Computed values

According to r2SCAN meta-GGA, Ga2HfGe (I4/mmm) has a nearest-neighbour spacing d(Ga–Ga) of 2.71 Å and a distance between the nearest hafnium and germanium atoms of 2.71 Å.
At the r2SCAN meta-GGA level, IrCaGe (P4/nmm) shows a distance between the nearest iridium and germanium atoms of 2.51 Å and a distance between the nearest calcium and iridium atoms of 3.06 Å.
At the r2SCAN meta-GGA level, ZnMgCs2F6 (R-3m) shows a distance between the nearest magnesium and fluorine atoms of 2.03 Å, a distance between the nearest zinc and fluorine atoms of 2.03 Å and a distance between the nearest cesium and fluorine atoms of 2.96 Å.
According to r2SCAN meta-GGA, Co6CaGe6 (Immm) has a distance between the nearest cobalt and germanium atoms of 2.41 Å, a nearest-neighbour spacing d(Ge–Ge) of 2.44 Å and a distance between the nearest calcium and germanium atoms of 2.71 Å.
According to r2SCAN meta-GGA, Ni10MgLa (Pmmm) has a nearest-neighbour spacing d(Ni–Ni) of 2.36 Å, a distance between the nearest magnesium and nickel atoms of 2.65 Å and a distance between the nearest lanthanum and nickel atoms of 2.86 Å.
According to r2SCAN+rVV10, UHg3F6 (P-31m) has a distance between the nearest uranium and fluorine atoms of 2.08 Å and a nearest-neighbour spacing d(Hg–Hg) of 2.92 Å.
According to r2SCAN meta-GGA, Sn4Cu2Pd (R-3m) has a distance between the nearest palladium and copper atoms of 2.62 Å, a distance between the nearest copper and tin atoms of 2.65 Å and a distance between the nearest palladium and tin atoms of 2.77 Å.
At the r2SCAN+rVV10 level, In3CuSe5 (P1) shows a distance between the nearest copper and selenium atoms of 2.39 Å and a distance between the nearest indium and selenium atoms of 2.57 Å.
According to r2SCAN meta-GGA, La3Ge (Pnma) has a distance between the nearest lanthanum and germanium atoms of 3.15 Å.
At the r2SCAN meta-GGA level, CuPbCa2F8 (P-1) shows a distance between the nearest copper and fluorine atoms of 1.88 Å, a distance between the nearest calcium and fluorine atoms of 2.25 Å and a distance between the nearest lead and fluorine atoms of 2.41 Å.
At the r2SCAN+rVV10 level, BiSb3Te3S3 (Cm) shows a distance between the nearest antimony and sulfur atoms of 2.55 Å, a distance between the nearest bismuth and sulfur atoms of 2.83 Å and a distance between the nearest antimony and tellurium atoms of 2.88 Å.
At the r2SCAN meta-GGA level, CoMo4Nb5 (P4/mmm) shows a distance between the nearest niobium and cobalt atoms of 2.72 Å and a distance between the nearest niobium and molybdenum atoms of 2.76 Å.
According to r2SCAN meta-GGA, Pd3Au4In (Immm) has a distance between the nearest palladium and indium atoms of 2.81 Å, a nearest-neighbour spacing d(Au–Au) of 2.83 Å and a distance between the nearest palladium and gold atoms of 2.83 Å.
According to r2SCAN+rVV10, TlRbGe2Cl6 (C2/c) has a distance between the nearest germanium and chlorine atoms of 2.30 Å, a distance between the nearest thallium and chlorine atoms of 3.10 Å and a distance between the nearest rubidium and chlorine atoms of 3.22 Å.
At the r2SCAN meta-GGA level, Ga7ZnAg3 (C2/m) shows a distance between the nearest zinc and gallium atoms of 2.43 Å, a distance between the nearest silver and gallium atoms of 2.51 Å and a nearest-neighbour spacing d(Ga–Ga) of 2.56 Å.
At the r2SCAN meta-GGA level, PdYSi3 (P2/m) shows a nearest-neighbour spacing d(Si–Si) of 2.34 Å, a distance between the nearest palladium and silicon atoms of 2.37 Å and a distance between the nearest yttrium and palladium atoms of 3.07 Å.
According to r2SCAN meta-GGA, WSrN3 (C2/m) has a nearest-neighbour spacing d(N–N) of 1.41 Å, a distance between the nearest tungsten and nitrogen atoms of 1.77 Å and a distance between the nearest strontium and nitrogen atoms of 2.59 Å.
According to r2SCAN+rVV10, NbAgRbBr6 (P-31c) has a distance between the nearest niobium and bromine atoms of 2.58 Å, a distance between the nearest silver and bromine atoms of 2.85 Å and a distance between the nearest rubidium and bromine atoms of 3.36 Å.
According to r2SCAN meta-GGA, Rh3TiSc2 (Cmmm) has a distance between the nearest titanium and rhodium atoms of 2.65 Å and a distance between the nearest scandium and rhodium atoms of 2.74 Å.
According to r2SCAN meta-GGA, PdSrF6 (R-3) has a distance between the nearest palladium and fluorine atoms of 1.92 Å and a distance between the nearest strontium and fluorine atoms of 2.69 Å.
According to r2SCAN meta-GGA, AuCuCa3 (C2/m) has a nearest-neighbour spacing d(Cu–Cu) of 2.47 Å, a distance between the nearest calcium and copper atoms of 2.83 Å and a distance between the nearest calcium and gold atoms of 3.03 Å.
According to r2SCAN+U, ULaO2Cl2 (P4mm) has a distance between the nearest uranium and oxygen atoms of 2.38 Å, a distance between the nearest lanthanum and oxygen atoms of 2.39 Å, a distance between the nearest lanthanum and chlorine atoms of 3.15 Å and a distance between the nearest uranium and chlorine atoms of 3.15 Å.
At the r2SCAN meta-GGA level, LaPd2GeP (I4mm) shows a distance between the nearest germanium and phosphorus atoms of 2.40 Å, a distance between the nearest palladium and phosphorus atoms of 2.50 Å and a distance between the nearest lanthanum and phosphorus atoms of 3.24 Å.
At the r2SCAN+U level, KMgPuCl6 (P-31c) shows a distance between the nearest magnesium and chlorine atoms of 2.52 Å, a distance between the nearest plutonium and chlorine atoms of 2.74 Å and a distance between the nearest potassium and chlorine atoms of 3.15 Å.